First-principles data

We ran HSE06 on KLi2SbSe4 (space group I-42m, no. 121) and found that its computed widest DOS gap near the Fermi level EF is 2.250 eV and its computed E_gap (HOMO-LUMO) is 2.250 eV.